First-principles data

We ran r²SCAN on HfSrBaS4 [P2_1/m] and found that its lowest zone-center optical phonon frequency (negative if imaginary) is -55.14 cm-1, its mean electronic dielectric constant ε_∞ is 4.391 and its directionally averaged long-wavelength refractive index is 2.095.
When CoAu7 [Fm-3m] is calculated with HSE (remark: not the ground state), the calculated band gap is 0.00 eV.
We ran GGA-PBEsol on PdTi2Si2 [Immm] and found that its lowest zone-center optical phonon frequency (negative if imaginary) is 148.2 cm-1.
We ran TASK on ZnBeS2 [P3m1] (-3% uniaxial strain along [1-100]) and found that its calculated lowest direct bandgap is 4.719 eV.
We ran r²SCAN on MoTiSi [Fmmm] (on the lattice of ZrMoSi) (remark: doubtful) and found that its resistivity ρ at 300 K is 92.3 μΩ cm.
When KSbO2 [C2/c] is calculated with PET-OMAD-S (machine-learned potential), the lowest zone-center optical phonon frequency (negative if imaginary) is 26.88 cm-1.
We ran PET-OMat-S (machine-learned potential) on Ni4ZrHf2Sb4 [I-42m] and found that its G_VRH is 56.63 GPa, its Young's modulus E in the Hill approximation is 144.0 GPa, its elastic stiffness c11 is 191.0 GPa, its elastic stiffness c12 is 60.33 GPa, its elastic stiffness c13 is 63.59 GPa and its elastic stiffness c33 is 188.5 GPa.
When ZrCoSi [P4/nmm] is calculated with GGA-PBEsol, the DOS within ~0.4 eV of E_F is 0.742 states/eV per atom.
When Li2TlCl3 [Immm] is calculated with r2SCAN+SOC, the V/N is 22.4 Å^3/atom.
When Pb5S4Te [R-3m] (+1% biaxial strain in the (11-20) plane) is calculated with HSE, the V/N is 28.4 Å^3/atom.
When CaZr2Pd2 [I4/mmm] is calculated with PET-OMAD-S (machine-learned potential), the G_VRH is 21.18 GPa, the Young's modulus E in the Hill approximation is 59.02 GPa, the elastic stiffness c11 is 114.9 GPa, the elastic stiffness c12 is 72.74 GPa, the elastic stiffness c13 is 83.71 GPa and the elastic stiffness c33 is 122.3 GPa.
We ran GGA-PBEsol on IrRbCs2H6 [Fm-3m] and found that its calculated band gap is 2.77 eV.